Calculated properties

| Formula | Symmetry | Case | Method | Remark | Surface energy σ [J m-2] |
|---|---|---|---|---|---|
| tetragonal TaCu₅ (101) surface | P4/mmm, no. 123 | 7.8 Å thick film | DFT (PBEsol) | - | 2.11 |
| V4SiSb2 | I4/mcm | (101) surface, 10.5 Å film | MACE-MPA-0 (machine-learned potential) | - | 1.42 |
| tetragonal Zr₂N₂O (100) surface | I4/mmm, no. 139 | 6.0 Å thick film | HISS | doubtful: it includes the strain energy of another functional's geometry | 1.23 |
| AlBiO4 | Cmmm | (100) surface, 9.7 Å film | DFT (PBEsol) | - | 1.48 |
| hexagonal KSrSb (101̄0) surface | P6₃/mmc, no. 194 | 20.0 Å thick film | DFT (PBEsol) | - | 0.89 |
| rhombohedral ordered Cd₀.₂Zn₀.₈Se₀.₈Te₀.₂ (112̄0) surface | R3m, no. 160 | 4.1 Å thick film | HISS+SOC | doubtful: it includes the strain energy of another functional's geometry | 0.23 |
| trigonal Ba₅Sr₂Au₂ (112̄0) surface | P3̄m1, no. 164 | 4.5 Å thick film | MACE-MPA-0 (machine-learned potential) | - | 0.30 |
| tetragonal TaAu₄ (110) surface | I4/mmm, no. 139 | 8.2 Å thick film | r²SCAN+D3(BJ) | - | 1.88 |
| tetragonal LaYBi (001) surface | I4/mmm, no. 139 | 8.9 Å thick film | SOGGA | doubtful: it includes the strain energy of another functional's geometry | 0.84 |
| orthorhombic Rh₅Ge₃ (100) surface | Pbam, no. 55 | 5.4 Å thick film | DFT (PBEsol) | - | 1.85 |
| orthorhombic YBO₂Se (100) surface | Cmc2₁, no. 36 | 5.6 Å thick film | r2SCAN meta-GGA | - | 0.43 |
| HgZn4Te5 | Imm2 | (100) surface, 4.3 Å film | r2SCAN meta-GGA | - | 0.23 |